{"compound": "Hf2TaS5Te", "space_group": "P3m1", "system": "chlorine substitutional on sulfur (ClS) (site 4 of 5), site fraction 1/20", "method": "r2SCAN meta-GGA", "density of states within about 0.4 eV of the Fermi energy [states/eV per atom]": 0.390}
{"compound": "YRuGa", "space_group": "P-6m2", "system": "neutral Ga-on-Y antisite, 36-atom cell", "method": "HSE03", "density of states within about 0.4 eV of the Fermi energy [states/eV per atom]": 0.506}
{"compound": "zirconium telluride Zr3Te", "space_group": "P4/mmm", "system": "phosphorus substitutional on tellurium (PTe), site fraction 1/8", "method": "r²SCAN+SOC", "density of states within about 0.4 eV of the Fermi energy [states/eV per atom]": 0.833}
{"compound": "PtIn2", "space_group": "Fm-3m", "system": "Hf substituting for Pt, 1 in 8", "method": "HSE06 hybrid DFT", "density of states within about 0.4 eV of the Fermi energy [states/eV per atom]": 0.349}
{"compound": "intermetallic Ca3Zn8In3", "space_group": "C2/m", "system": "gallium substitutional on indium (GaIn) (8-fold site), site fraction 1/6", "method": "r²SCAN+D3(BJ)", "density of states within about 0.4 eV of the Fermi energy [states/eV per atom]": 0.346}
{"compound": "intermetallic IrCo2Al3", "space_group": "P4/mmm", "system": "neutral aluminum-on-cobalt antisite (AlCo), 24-atom host supercell", "method": "HSE06 hybrid DFT", "density of states within about 0.4 eV of the Fermi energy [states/eV per atom]": 0.190, "spin polarisation near the Fermi level [%]": 10.85, "net μ_spin per cell [Bohr magnetons]": 4.917, "largest single-site spin moment (m_max) [Bohr magnetons]": 1.111}
{"compound": "Y3Ir2Pd", "space_group": "C2/m", "method": "HSE06 hybrid DFT", "density of states within about 0.4 eV of the Fermi energy [states/eV per atom]": 0.345}
{"compound": "AlB2", "space_group": "P6/mmm", "system": "Zr substituting for Al, 1 in 18", "method": "r²SCAN+SOC", "density of states within about 0.4 eV of the Fermi energy [states/eV per atom]": 0.103}
{"compound": "niobium titanium oxide NbTi3O8", "space_group": "Pmm2", "method": "HSE06 hybrid DFT", "density of states within about 0.4 eV of the Fermi energy [states/eV per atom]": 0.271}
{"compound": "intermetallic YV2Al4", "space_group": "I4/mmm", "method": "optPBE-vdW", "density of states within about 0.4 eV of the Fermi energy [states/eV per atom]": 0.752}
{"compound": "1T-TiS2", "space_group": "P-3m1", "system": "rhenium substitutional on titanium (ReTi), site fraction 1/9", "method": "rVV10", "density of states within about 0.4 eV of the Fermi energy [states/eV per atom]": 0.389}
{"compound": "calcium aluminum oxide Ca3AlO", "space_group": "Pm-3m", "system": "tantalum substitutional on calcium (TaCa), site fraction 1/24", "method": "HSE06 hybrid DFT", "remark": "doubtful", "density of states within about 0.4 eV of the Fermi energy [states/eV per atom]": 0.329}
{"compound": "cesium potassium nickel fluoride Cs2KNiF6", "space_group": "Fm-3m", "system": "strontium substitutional on cesium (SrCs), site fraction 1/8", "method": "r²SCAN+rVV10", "remark": "doubtful", "density of states within about 0.4 eV of the Fermi energy [states/eV per atom]": 0.117, "spin polarisation near the Fermi level [%]": -44.29, "net μ_spin per cell [Bohr magnetons]": 7, "largest single-site spin moment (m_max) [Bohr magnetons]": 2.017}
{"compound": "Sc4PtPd2Zn", "space_group": "R-3m", "system": "Hf substituting for Sc (14-fold site), 1 in 16", "method": "GAM", "density of states within about 0.4 eV of the Fermi energy [states/eV per atom]": 0.867}
{"compound": "americium phosphide AmP", "space_group": "Fm-3m", "method": "rVV10", "density of states within about 0.4 eV of the Fermi energy [states/eV per atom]": 2.255, "spin polarisation near the Fermi level [%]": 96.96, "largest single-site spin moment (m_max) [Bohr magnetons]": 5.865}
{"compound": "Ti5PdSb2", "space_group": "C2/c", "system": "Nb substituting for Ti (6-fold site), 1 in 20", "method": "r²SCAN+SOC", "density of states within about 0.4 eV of the Fermi energy [states/eV per atom]": 1.074}